Within r2SCAN+U+rVV10, TlHgMn2Cl8 [P-1, #2] is found to have a magnetic moment on the manganese atom of 4.09 Bohr magnetons.

Within r2SCAN+U, CaSnVF6 [P-31c, #163] is found to have a magnetic moment on the vanadium atom of 2.28 Bohr magnetons.

Rb2MnSc2Te6 [C2/m, #12] was studied in r2SCAN+rVV10, where its magnetic moment on the manganese atom equals 3.70 Bohr magnetons.

Within r2SCAN+U, Ba3Fe2GaO9 [P-3m1, #164] is found to have a magnetic moment on the iron atom of 3.44 Bohr magnetons.

Ca2CmSbO6 [Pc, #7] was studied in DFT (r2SCAN), where its local magnetic moment on Cm equals 6.38 Bohr magnetons.

Cu5PuBr12 [C2/m, #12] was studied in r2SCAN+rVV10, where its magnetic moment on the plutonium atom equals 4.59 Bohr magnetons.

Within DFT (r2SCAN), NbCoPt6 [C2/m, #12] is found to have a magnetic moment on the cobalt atom of 2.26 Bohr magnetons.

Sc2Mn3Ir [C2/m] was studied in DFT (r2SCAN), where its magnetic moment on the scandium atom equals -0.24 Bohr magnetons and its magnetic moment on the iridium atom equals 0.08 Bohr magnetons.

La3ScGa2 [Ibam, #72] was studied in DFT (r2SCAN), where its magnetic moment on the scandium atom equals 0.38 Bohr magnetons and its magnetic moment on the gallium atom equals -0.07 Bohr magnetons.

Rb2NpO2F4 [C2/m, #12] was studied in DFT (r2SCAN), where its magnetic moment on the neptunium atom equals 0.80 Bohr magnetons and its magnetic moment on the oxygen atom equals -0.03 Bohr magnetons.

Within DFT (r2SCAN), CoIn [P6/mmm, #191] is found to have a magnetic moment on the cobalt atom of 1.72 Bohr magnetons.

RhPd2Ag [R-3m, #166] was studied in DFT (r2SCAN), where its magnetic moment on the rhodium atom equals 1.18 Bohr magnetons and its magnetic moment on the palladium atom equals 0.33 Bohr magnetons.

LiVO(CO3) [P21/c, #14] was studied in r2SCAN+U, where its magnetic moment on the vanadium atom equals 1.53 Bohr magnetons.

Within DFT (r2SCAN), Ag2PdF8 [P21/c, #14] is found to have a magnetic moment on the silver atom of 0.53 Bohr magnetons and a magnetic moment on the palladium atom of 0.06 Bohr magnetons.

chromium(III) sulfide [R-3c, #167] was studied in DFT (r2SCAN), where its magnetic moment on the chromium atom equals 2.79 Bohr magnetons and its magnetic moment on the sulfur atom equals -0.09 Bohr magnetons. Measurements on Cr2S3 (β, R-3) find an ordered moment of 1.36 μB (for Cr, 4.2 K, Cr II site).

RbNp(AsO4)2 [R-3] was studied in r2SCAN+U, where its magnetic moment on the neptunium atom equals 1.87 Bohr magnetons.

Sc5Co2Te [I4/mcm] was studied in DFT (r2SCAN), where its magnetic moment on the cobalt atom equals 0.77 Bohr magnetons.

Within DFT (r2SCAN), Fe2NiPd [P4/mmm] is found to have a magnetic moment on the iron atom of 3.11 Bohr magnetons, a magnetic moment on the nickel atom of 0.81 Bohr magnetons and a magnetic moment on the palladium atom of 0.34 Bohr magnetons.

Within r2SCAN+U, Ag2NiInF8 [P2/m, #10] is found to have a magnetic moment on the silver atom of -0.31 Bohr magnetons and a magnetic moment on the nickel atom of 1.70 Bohr magnetons.

Within DFT (r2SCAN), Y2NiRh3 [P63/mmc, #194] is found to have a magnetic moment on the yttrium atom of -0.05 Bohr magnetons, a magnetic moment on the nickel atom of 0.55 Bohr magnetons and a magnetic moment on the rhodium atom of 0.19 Bohr magnetons.

Within DFT (r2SCAN), NpPuN3 [C2/m, #12] is found to have a magnetic moment on the neptunium atom of 1.77 Bohr magnetons and a magnetic moment on the plutonium atom of 3.74 Bohr magnetons.

Within r2SCAN+U, Li2MnVF6 [R3] is found to have a magnetic moment on the manganese atom of 4.23 Bohr magnetons and a magnetic moment on the vanadium atom of -2.27 Bohr magnetons.

Ba3CaCuSi6O17 [Ama2] was studied in DFT (r2SCAN), where its magnetic moment on the copper atom equals 0.70 Bohr magnetons.

Cs5V2Cl12 [P-1, #2] was studied in r2SCAN+U+rVV10, where its magnetic moment on the vanadium atom equals 1.41 Bohr magnetons.

Within r2SCAN+rVV10, Fr2AuO2 [I4/mmm, #139] is found to have a magnetic moment on the gold atom of 0.21 Bohr magnetons and a magnetic moment on the oxygen atom of 0.34 Bohr magnetons.

Within DFT (r2SCAN), YSc8 [I4/mmm] is found to have a magnetic moment on the yttrium atom of 0.45 Bohr magnetons.

TaP2O7 [Pa-3, #205] was studied in DFT (r2SCAN), where its magnetic moment on the tantalum atom equals 0.40 Bohr magnetons.

Within DFT (r2SCAN), Y2FeIn [P4/mmm] is found to have a magnetic moment on the yttrium atom of -0.20 Bohr magnetons, a magnetic moment on the iron atom of 2.80 Bohr magnetons and a magnetic moment on the indium atom of 0.03 Bohr magnetons.

Within DFT (r2SCAN), Fe3Ni [R-3m, #166] is found to have a magnetic moment on the iron atom of 2.86 Bohr magnetons and a magnetic moment on the nickel atom of 0.93 Bohr magnetons.

NaPu(PO4)2 [C2/m, #12] was studied in r2SCAN+U, where its magnetic moment on the plutonium atom equals 2.84 Bohr magnetons.

Within DFT (r2SCAN), Hf2FeRh [P4/mmm] is found to have a magnetic moment on the hafnium atom of -0.19 Bohr magnetons, a magnetic moment on the iron atom of 1.53 Bohr magnetons and a magnetic moment on the rhodium atom of 0.07 Bohr magnetons.

TiVWAl [F-43m, #216] was studied in DFT (r2SCAN), where its magnetic moment on the titanium atom equals -0.65 Bohr magnetons, its magnetic moment on the vanadium atom equals 1.24 Bohr magnetons and its magnetic moment on the tungsten atom equals -0.32 Bohr magnetons.